First-principles data

Crystal	Symmetry	System	Theory	Result
Ge in Si(001) at −1% strain under Br at Δμ = −0.45 eV	-	-	r²SCAN	E_surf 0.799 J m-2; average surface stress σ_s 0.00871 N/m; separation from the nearest phase boundary 0.59 eV; segregation energy ΔE_seg -0.0400 eV
Zr2Rh2Pb	P4/mbm	(110) surface	RPBE	nitrogen adsorption energy calculated with the RPBE functional -1.25 eV